DFT results

La6 Ni23 in Fm-3m by r2SCAN meta-GGA -> crystallographic density Dx 8.49 g cm⁻³, energy relative to the most stable decomposition products 87 meV/atom, energy of cohesion 4.67 eV/atom, DOS at the Fermi level 0.73 per eV per atom